First-principles data

| Crystal | Symmetry | Case | Functional | Result |
|---|---|---|---|---|
| lutetium oxide hydroxide | No. 11 | - | r2SCAN+rVV10 | energy of formation -2.9 eV/atom |
| Ge2N4NaY | No. 82 | - | DFT (LDA) | net moment 0.0 μB/atom |
| Ga2Li21Nb3Te4 | No. 129 | nonmagnetic calculation | DFT (r2SCAN) | density 2.81 g/cm³; cohesive energy 2.74 eV/atom; states at Fermi level 0.324 per eV per atom |
| Sb2Se6SnTl2 | No. 147 | - | r2SCAN+rVV10 | net moment 0.0 μB/atom |